DFT results

When SnSO (space group Imma) is calculated with LDA (VWN) (remark: doubtful: it includes the strain energy of another functional's geometry), the formation energy referenced to the Fd-3m phases of SnS2 and SnO2 is 14.35 meV atom⁻¹.